Formula & Symmetry & Case & Functional & Result \\
\hline
RbSO2H & C2/m, #12 & neutral vacant rubidium site (VRb) (5-fold site), cell size N_atoms = 40 & DFT (r2SCAN) & net spin moment of the cell 1 μB; largest spin moment on one atom 0.482 μB \\
Sc4HfN4 & R-3m & (10-11) surface, 5.5 Å film & MACE-MPA-0 (machine-learned potential) & surface energy 1.98 J/m² \\